According to HSE06 defect energies with mass action, WS2, doped with 10^20.23 cm⁻³ Ta, grown at 900 °C with anion share 0.3 and 10^−3.5 bar of hydrogen, annealed at 425 °C (remark: hydrogen from H2 or its compound with the anion, whichever gives it the lower chemical potential; in holes, at the solubility limit) has a log₁₀ of the upper limit on doping in cm⁻³ of 20.61.
According to VASP (PBEsol), Si, doped with 10^19.5 cm⁻³ Ga, grown at 1200 °C (remark: in holes, at the solubility limit) has a log₁₀ of the upper limit on doping in cm⁻³ of 20.35.
At the VASP (PBEsol) level, the 4H polytype of SiC containing 10^20 Al dopant atoms/cm³ after 2000 °C growth in a 10^−1 bar hydrogen ambient with anion share 0.5 followed by annealing at 1200 °C (remark: hydrogen from H2 or its compound with the anion, whichever gives it the lower chemical potential; in holes, at the solubility limit) shows a log₁₀ of the upper limit on doping in cm⁻³ of 20.45.
At the VASP (PBEsol with hybrid band edges) level, Zn-doped AlSb (10^19.7 cm⁻³) grown at 900 °C with an anion share of 0.7 (remark: in holes, at the solubility limit) shows a log₁₀ of the upper limit on doping in cm⁻³ of 20.00.
According to our DFT code (r2SCAN), Li-doped ZnTe (10^15 cm⁻³) grown at 930 °C with an anion share of 1 (remark: in holes, at the solubility limit) has a log₁₀ of the upper limit on doping in cm⁻³ of 20.45.
According to VASP (PBEsol with hybrid band edges), Zn-doped GaSb (10^18.82 cm⁻³) grown at 500 °C with an anion share of 0.7 (remark: in holes, at the solubility limit) has a log₁₀ of the upper limit on doping in cm⁻³ of 20.20.
At the VASP (PBEsol) level, GaSb with 40% AlSb, doped with 10^19.1 cm⁻³ Ge, grown at 520 °C with anion share 0.5 and 10^−3 bar of hydrogen, annealed at 350 °C (remark: in holes, at the solubility limit) shows a log₁₀ of the upper limit on doping in cm⁻³ of 20.15.
At the DFT code (r2SCAN) level, SnSe, doped with 10^19.58 cm⁻³ Li, grown at 520 °C with anion share 1 (remark: in holes, at the solubility limit) shows a log₁₀ of the upper limit on doping in cm⁻³ of 20.22.
According to HSE (33% exact exchange) defect energies in mass action, Tl-doped SnO (10^17.5 cm⁻³) grown at 450 °C with an anion share of 1 (remark: in holes, at the solubility limit) has a log₁₀ of the upper limit on doping in cm⁻³ of 18.53.
According to VASP (PBEsol), Si, doped with 10^17.5 cm⁻³ B and 10^20 cm⁻³ Sn, grown at 1200 °C with 10^−6 bar of hydrogen (remark: in holes, at the solubility limit) has a log₁₀ of the upper limit on doping in cm⁻³ of 20.24.
According to VASP (PBEsol with hybrid band edges), aluminum-doped germanium with a dopant concentration of 10^19.75 cm⁻³, grown at 675 °C under a hydrogen partial pressure of 10^−1.5 bar and subsequently annealed at 675 °C (remark: in holes, at the solubility limit) has a log₁₀ of the upper limit on doping in cm⁻³ of 20.20.
At the VASP (PBEsol with hybrid band edges) level, Ag-doped SnSe (10^17.5 cm⁻³) grown at 700 °C with an anion share of 1 (remark: in holes, at the solubility limit) shows a log₁₀ of the upper limit on doping in cm⁻³ of 19.91.
At the HSE (33% exact exchange) defect energies in mass action level, Na-doped SnS (10^18.75 cm⁻³) grown at 480 °C with an anion share of 1 (remark: in holes, at the solubility limit) shows a log₁₀ of the upper limit on doping in cm⁻³ of 19.72.
According to VASP (PBEsol with hybrid band edges), GaAs, doped with 10^20.55 cm⁻³ Be, grown at 950 °C with anion share 0.75 and 10^−1 bar of hydrogen, annealed at 550 °C (remark: in holes, at the solubility limit) has a log₁₀ of the upper limit on doping in cm⁻³ of 20.27.
According to VASP (PBEsol with hybrid band edges), magnesium-doped CuScO$_2$ with a dopant concentration of 10^19.85 cm⁻³, grown at 835 °C and a hydrogen partial pressure of 10^0 bar with anion and copper shares of 1 and 0 respectively (remark: hydrogen from H2 or its compound with the anion, whichever gives it the lower chemical potential; in holes, at the solubility limit) has a log₁₀ of the upper limit on doping in cm⁻³ of 17.44.
According to our DFT code (r2SCAN), GaP:Zn (35% GaAs, [Zn] = 10^19.3 cm⁻³, growth temperature 1000 °C, anion share 0.45) (remark: in holes, at the solubility limit) has a log₁₀ of the upper limit on doping in cm⁻³ of 20.49.
According to our DFT code (r2SCAN), GaP–GaAs alloy (40% GaAs) doped with Be to 10^19.24 cm⁻³, grown at 1000 °C, anion share 0.65 and a hydrogen partial pressure of 10^−2 bar, with a post-growth anneal at 500 °C (remark: in holes, at the solubility limit) has a log₁₀ of the upper limit on doping in cm⁻³ of 20.37.
According to VASP (PBEsol), Zn-doped InAs (10^18.85 cm⁻³) grown at 900 °C with an anion share of 0.54 (remark: in holes, at the solubility limit) has a log₁₀ of the upper limit on doping in cm⁻³ of 20.60.
According to VASP (PBEsol), zinc-doped CuInSe$_2$ with a dopant concentration of 10^18 cm⁻³, grown at 950 °C with anion and copper shares of 0.8 and 0.8 respectively (remark: in holes, at the solubility limit) has a log₁₀ of the upper limit on doping in cm⁻³ of 20.91.
According to VASP (PBEsol with hybrid band edges), germanium (dopant: gallium, concentration: 10^20.05 atoms/cm³, growth temperature: 700 °C) (remark: in holes, at the solubility limit) has a log₁₀ of the upper limit on doping in cm⁻³ of 20.49.
At the VASP (PBEsol) level, Cu2O, doped with 10^18.3 cm⁻³ N, grown at 1100 °C with anion share 1 and 10^−2 bar of hydrogen, annealed at 775 °C (remark: hydrogen from H2 or its compound with the anion, whichever gives it the lower chemical potential; in holes, at the solubility limit) shows a log₁₀ of the upper limit on doping in cm⁻³ of 20.81.
At the VASP (PBEsol with hybrid band edges) level, InAs–GaAs alloy (47% GaAs) doped with Zn to 10^18.5 cm⁻³, grown at 600 °C, anion share 0.6 and a hydrogen partial pressure of 10^−1 bar, with a post-growth anneal at 400 °C (remark: in holes, at the solubility limit) shows a log₁₀ of the upper limit on doping in cm⁻³ of 19.46.
According to our DFT code (r2SCAN), As-doped ZnTe (10^18 cm⁻³) grown at 1000 °C with an anion share of 0.66 (remark: in holes, at the solubility limit) has a log₁₀ of the upper limit on doping in cm⁻³ of 20.04.
At the VASP (PBEsol with hybrid band edges) level, the 4H polytype of SiC containing 10^20.3 Al atoms/cm³ and 10^19.5 N atoms/cm³ as dopants after growth at 1800 °C with anion share 1 (remark: in holes, at the solubility limit) shows a log₁₀ of the upper limit on doping in cm⁻³ of 15.82.